{"compound": "ordered PbS0.25Se0.25Te0.5", "space_group": "Fmmm, No. 69", "method": "TPSS", "remark": "doubtful: it includes the strain energy of another functional's geometry", "relative energy E_rel (reference: Pmmm ordering) [meV per atom]": -34.74}